formula, symmetry, system, expt., theory, remark, computed band gap E_g [eV]
La2Y2Ge2O, I4/mmm, on the lattice of La2Y2Sn2O, -, HISS, -, 0.00
Al₂AsP, P3m1, at p = 1 GPa, -, HSE, -, 2.42
Br₂CoF₂K₂, C2/m, -, -, GGA-PBEsol, doubtful: two programs disagree under PBEsol, 0.21
LuPO₄ (lutetium orthophosphate), P4/nbm, -, LuPO4 (I41/amd): band gap 8.27 eV (approximate value), HSE, -, 6.33
GeSi₅, P3m1, at p = 0.5 GPa, -, M11, -, 5.07
ZrSe2Br2, C2/m, -1.2% biaxial strain in the (001) plane, -, DD-RSH-CAM+SOC, -, 2.51
AuCdNi₂, P4/mmm, +1% axial strain in the [100] direction, -, HSE, -, 0.00
Ga3AlAs4, P3m1, -, "Ga0.75Al0.25As (alloy, F-43m): band gap 1.81 eV (film, 300 K, direct, reflectivity)", r2SCAN+D3(BJ), -, 1.18
Na2MgCl4, Cmmm, -, -, HSE, -, 6.67
orthorhombic tridymite (silicon dioxide), C222₁, -, SiO2 (phase not stated): band gap 9.0 eV (300 K), RS-DDH, -, 10.15
BIn₃N₂P₂, P4̄m2, under biaxial strain of -0.75% in the (001) plane, -, HSE, -, 0.00
Al₅As₃Sb₂, Imm2, -, -, HISS+SOC, -, 1.56